{"compound": "Sr₂NiTl₂O₆", "space_group": "I4/mmm", "method": "PBE+U", "cell parameter a [Å]": 3.816, "lattice constant c [Å]": 23.00}
{"compound": "PdAuAg₆", "space_group": "P4/mmm", "system": "-3% uniaxial strain along [001], other dimensions held", "method": "r2SCAN", "mean nearest-neighbour (NN) spacing [Å]": 2.832, "shortest bond length from Au to its first coordination sphere [Å]": 2.862, "maximum first-shell Au–neighbour separation r_max [Å]": 2.885}
{"compound": "CuPt-ordered In₀.₅Ga₀.₅P", "space_group": "R3m", "method": "PBE0", "computed energy gap [eV]": 2.26, "expt.": "band gap = 1.8 eV (CuPt-ordered, 298 K, spontaneously ordered sample, approximate value)"}
{"compound": "hexagonal yttrium orthoaluminate", "method": "HSE06@PBE", "computed energy gap [eV]": 5.40}